Crystal & System & Method & Remark & Result \\
\hline
amorphous ternary oxide containing indium and zinc in a mole ratio of 1 to 3 & O atom (bonded to 3 Zn at 1.87 to 1.90 Å), no defects, quench #6 & HSE06 on r2SCAN geometries & such values missed their lab check; a learned potential made the glass & ¹⁷O quadrupole coupling constant (C_Q) 4.34 MHz \\
amorphous ternary oxide containing indium and gallium in a mole ratio of 1 to 2 & O atom (neighbours Ga at 1.90 Å (which has 4 O), Ga at 2.02 Å (5 O), In at 2.04 Å (4 O); 3.97 Å from the defect) at an O vacancy (charge +2; the missing O was bonded to 3 Ga; nearest metals Ga at 2.1 Å, Ga at 2.4 Å, Ga at 2.5 Å, In at 3.2 Å and Ga at 3.3 Å) & LAK on r2SCAN geometries & such values missed their lab check; a learned potential made the glass & ¹⁷O quadrupole coupling constant (C_Q) 5.92 MHz; electric field gradient asymmetry parameter 0.22 \\